DFT results

Task: estimate the Tersoff (force field) result for 2H-SiGe (+1.2% biaxial strain parallel to (0001)).
Answer: atomic volume 22 Å3/atom

Q: What does DFT-LDA give for tetragonal Al<sub>2</sub>Ni<sub>4</sub>MoNb (space group P4/mmm, #123)?
A: The computed energy gap is 0.0 eV.

Q: What does BLYP give for trigonal Zn<sub>2</sub>Hg<sub>3</sub>MgTe<sub>6</sub> (space group P3m1, #156)?
A: The ΔE<sub>f</sub> is -0.5 eV atom⁻¹.

Q: What does DFT-LDA give for trigonal Ge<sub>3</sub>Si<sub>5</sub>C<sub>4</sub> (space group P3m1, #156) (under 3 GPa) (remark: doubtful: the k-mesh, or the interpolation on it, may be too coarse)?
A: The atomic volume is 13 Å3/atom.

Q: What does PET-OMat-S (machine-learned potential) give for trigonal Nb<sub>2</sub>Zr<sub>3</sub>HfN<sub>6</sub> (space group P3m1, #156)?
A: The ΔE<sub>f</sub> is -1.5 eV atom⁻¹.

Q: What does PET-OMat-S (machine-learned potential) give for cubic cuprous oxide (space group Pn-3m, #224) (+1.5% biaxial strain parallel to (001)) (remark: without LO-TO splitting)?
A: The ω<sub>max</sub>(Γ) is 624 cm⁻¹.
In experiments on unstrained Cu2O (Pn-3m), the highest zone-centre phonon is 79 meV (Γ4- (Γ15-) mode).

Task: estimate the r2SCAN meta-GGA result for zinc blende gallium arsenide (remark: doubtful: it includes the strain energy of another functional's geometry).
Answer: ΔE<sub>f</sub> -0.5 eV atom⁻¹
Measurements on it find a formation enthalpy of -71 kJ/mol (298 K).

Q: What does DFT (PBEsol) give for tetragonal Si<sub>5</sub>C (space group I-4m2, #119) (+2% strain applied along the [001] axis)?
A: The atomic volume is 16 Å3/atom.

Q: What does DFT (PBE) give for trigonal In<sub>6</sub>PAs<sub>4</sub>Sb (space group P3m1, #156) (+1.2% strain applied along the [0001] axis)?
A: The lattice constant a is 4.386 angstrom, the unit cell dimension c is 21.85 angstrom, the calculated density is 5.206 g/cm^3, the average nearest-neighbor distance ⟨d<sub>NN</sub>⟩ is 2.678 angstrom, the minimum distance from As to its nearest neighbors is 2.677 angstrom and the first-shell As bond distance (max.) is 2.701 angstrom.

Q: What does DFT (PBEsol) give for rhombohedral Sn<sub>3</sub>Ge<sub>3</sub>N<sub>8</sub> (space group R3, #146) (remark: doubtful)?
A: The directional harmonic mean hole mass ⟨1/m<sub>h</sub>*⟩⁻¹ is 1.644 m_e.

Task: estimate the r2SCAN meta-GGA result for rhombohedral GaIn<sub>4</sub>AsSb<sub>4</sub> (space group R-3m, #166).
Answer: lattice constant a 4.170 angstrom, unit cell dimension c 52.27 angstrom, calculated density 6.903 g/cm^3 and average nearest-neighbor distance ⟨d<sub>NN</sub>⟩ 2.920 angstrom

Q: What does r2SCAN meta-GGA give for bcc ruthenium?
A: The density of states within about 0.2 eV of the Fermi energy is 1.847 states/eV per atom and the average Fermi velocity is 3.891 10⁵ m/s.

Q: What does DFT (PBEsol) give for cubic PtRbCsI<sub>6</sub> (space group F-43m, #216)?
A: The effective mass of electrons is 0.31 m_e.

Task: estimate the AM05 result for InTe (space group Fm-3m) (at 2 GPa).
Answer: density of states within about 0.2 eV of the Fermi energy 0.435 states/eV per atom

Q: What does HSE06@PBE give for Ge5SiN8 (space group F-43m) (+1% uniaxial strain along [001])?
A: The computed minimum direct band gap is 2.945 eV.

Q: What does DFT (PBEsol) give for cubic barium stannate?
A: The lattice constant a is 4.128 angstrom, the calculated density is 7.178 g/cm^3, the average nearest-neighbor distance ⟨d<sub>NN</sub>⟩ is 2.235 angstrom, the minimum distance from Ba to its nearest neighbors is 2.919 angstrom and the first-shell Ba bond distance (max.) is 2.919 angstrom.
Experiment gives it a = 4.117 Å (cubic) and a density of 7.24 g/cm³.

Q: What does DFT (PBE) give for Ca2SbPO6 (space group Fm-3m) (at 12 GPa) (remark: without LO-TO splitting)?
A: The ω<sub>max</sub>(Γ) is 843 cm⁻¹.

Q: What does PET-MAD-S 1.6 (machine-learned potential) give for Na6NBi (space group P-6m2)?
A: The lowest zone-center optical phonon frequency (negative if imaginary) is -139.4 cm⁻¹.

Q: What does TPSS give for perovskite thallium manganese fluoride (+1.5% strain applied along the [001] axis) (remark: doubtful)?
A: The effective mass of electrons is 0.48 m_e.

Task: estimate the GFN1-xTB (tight binding) result for trigonal GeSi<sub>5</sub> (space group P3m1, #156) (+1.5% biaxial strain parallel to (0001)).
Answer: lowest zone-center optical phonon frequency (negative if imaginary) 73.40 cm⁻¹

Task: estimate the PBE+D3(BJ) result for orthorhombic SiCO<sub>4</sub> (space group Cmmm, #65).
Answer: effective mass of electrons 0.55 m_e

Task: estimate the DFT (PBE) result for M-YTaO4 (space group C2/c) (remark: doubtful: it includes the strain energy of another functional's geometry).
Answer: total-energy difference E − E_P-4m2 -230.6 meV per atom

Task: estimate the DFT (PBE) result for Ge5STe4 (space group I4/mmm) (remark: doubtful: the gap is so narrow that the bands may be crossed or inverted).
Answer: computed energy gap 0.1 eV

Task: estimate the DFT (PBE) result for monoclinic SnZrS<sub>2</sub>Se<sub>2</sub> (space group Cm, #8) (under biaxial strain of +2.4% in the (100) plane, other dimensions fixed).
Answer: computed energy gap 0.0 eV